{"formula": "Li6Ca2Ir6As7", "sg": "P-6, No. 174", "xc": "r2SCAN+rVV10", "total magnetic moment per atom [Bohr magnetons per atom]": 0.00}
{"formula": "Ba3ZnOs2O9", "sg": "P-3m1, No. 164", "xc": "r²SCAN", "total magnetic moment per atom [Bohr magnetons per atom]": 0.00}
{"formula": "TaAlB4", "sg": "P6/mmm, No. 191", "xc": "r²SCAN", "total magnetic moment per atom [Bohr magnetons per atom]": 0.00}
{"formula": "Pd2PtS", "sg": "Cmcm, No. 63", "xc": "r²SCAN", "total magnetic moment per atom [Bohr magnetons per atom]": 0.00}
{"formula": "K2TaVN4", "sg": "Pbca", "xc": "r²SCAN", "total magnetic moment per atom [Bohr magnetons per atom]": 0.00}
{"formula": "BeCrO4", "sg": "I-4, No. 82", "xc": "r2SCAN+rVV10", "total magnetic moment per atom [Bohr magnetons per atom]": 0.00}
{"formula": "KNb4O4N", "sg": "P4/mmm, No. 123", "xc": "r²SCAN", "remark": "the magnetic order is undecided", "total magnetic moment per atom [Bohr magnetons per atom]": 0.02}
{"formula": "NdTaO4", "sg": "C2/c, No. 15", "xc": "r²SCAN", "remark": "4f moments left out", "total magnetic moment per atom [Bohr magnetons per atom]": 0.00}
{"formula": "Rb2Bi4O11", "sg": "C2/m", "xc": "r²SCAN", "total magnetic moment per atom [Bohr magnetons per atom]": 0.00}
{"formula": "AuAl31As31I", "sg": "R3m, No. 160", "xc": "r2SCANh", "total magnetic moment per atom [Bohr magnetons per atom]": 0.00}
{"formula": "Ca2HfP2Se", "sg": "P-3m1, No. 164", "xc": "rev-vdW-DF2", "total magnetic moment per atom [Bohr magnetons per atom]": 0.00}
{"formula": "Rb2TlAsO3", "sg": "P2_13, No. 198", "xc": "r²SCAN", "total magnetic moment per atom [Bohr magnetons per atom]": 0.00}
{"formula": "Co2TiO3(TeO3)", "sg": "P-3, No. 147", "xc": "r2SCAN+U+rVV10", "total magnetic moment per atom [Bohr magnetons per atom]": 0.00}
{"formula": "Ge", "sg": "P222, No. 16", "xc": "r2SCAN+rVV10", "total magnetic moment per atom [Bohr magnetons per atom]": 0.00}
{"formula": "Ga2GeSe2Br2", "sg": "R-3m, No. 166", "xc": "r2SCAN+rVV10", "total magnetic moment per atom [Bohr magnetons per atom]": 0.00}
{"formula": "LaIr5", "sg": "P6/mmm", "xc": "r²SCAN", "total magnetic moment per atom [Bohr magnetons per atom]": 0.00}
{"formula": "BiCo2SbS2", "sg": "P21", "xc": "r2SCAN+rVV10", "total magnetic moment per atom [Bohr magnetons per atom]": 0.00}
{"formula": "ordered SbTe0.5Se1.5", "sg": "P2_1/m, No. 11", "xc": "r2SCAN+rVV10", "total magnetic moment per atom [Bohr magnetons per atom]": 0.00}
{"formula": "LiMgNiZn3", "sg": "C2, No. 5", "xc": "HSE06", "total magnetic moment per atom [Bohr magnetons per atom]": 0.00}
{"formula": "ScIr3Sn2", "sg": "P-6m2, No. 187", "xc": "r²SCAN", "total magnetic moment per atom [Bohr magnetons per atom]": 0.00}
{"formula": "CoRhGe2", "sg": "C2/m", "xc": "r²SCAN", "remark": "the magnetic order is undecided", "total magnetic moment per atom [Bohr magnetons per atom]": 0.00}
{"formula": "PrMgCo4", "sg": "F-43m", "xc": "r²SCAN", "remark": "4f moments left out", "total magnetic moment per atom [Bohr magnetons per atom]": 0.93}
{"formula": "Mn2Co8Ir10B", "sg": "R-3m, No. 166", "xc": "r²SCAN", "total magnetic moment per atom [Bohr magnetons per atom]": 0.00}
{"formula": "Be4TeSe3", "sg": "I-42m", "xc": "r2SCAN+rVV10", "total magnetic moment per atom [Bohr magnetons per atom]": 0.00}